Computed values

Crystal, System, Method, Remark, Net magnetic moment [μB per atom]
zircon-type CrHoO4, "(100) surface, 10.7 Å slab", PBEsol, doubtful, 0.50